Computed values

Compound, Space group, Case, Method, Remark, Formation enthalpy [eV/atom]
Cu₃PbO₄, "Pc, #7", -, optPBE-vdW, doubtful: it includes the strain energy of another functional's geometry, -0.66
InMg₂NaSe₄, "Aem2, #39", -, PET-MAD-S 1.6+D3(BJ) (machine-learned potential), -, -1.20
ordered Cs₁.₅Na₁.₅As, "P3m1, #156", -, DFT-HSE06, -, -0.36
TaTi₃C₃, "Cmcm, #63", -, DFT-HSE06, -, -0.90
BiCaO₃, "R3̄, #148", -, DFT-HSE06, doubtful: it includes the strain energy of another functional's geometry, -1.82
SnAu₆Ti, "C2/m, #12", -, optB88-vdW, doubtful: it includes the strain energy of another functional's geometry, -0.15
K2Au2ZrTe4, C2, -, DFT-r2SCAN, -, -0.77
AlZnCo₂Rh₂Ti₂, "Fmm2, #42", -, SevenNet-l3i5 (machine-learned potential), -, -0.65
Mo₄Ti₅, "P3̄m1, #164", -, DFT-HSE06, -, -0.04
InScN2, P-3m1, P-3m1 order with 25% unlike pairs, DFT-PBEsol, -, -0.93
PbWS2Se2, P-3m1, -, DFT (LDA), -, -0.15
NbBiBa₂O₆, "P1̄, #2", -, SevenNet-0 (machine-learned potential), -, -2.47
VAlO₄, "Cmcm, #63", -, DFT-PBEsol, -, -2.69
La₄SbP₂Se, "P2/m, #10", -, DFT-HSE06, -, -1.87
LiSrSb, "P6₃/mmc, #194", -, DFT-PBEsol, -, -0.96
ZnNa₂Br₄, "Cmmm, #65", -, DFT-r2SCAN, -, -1.54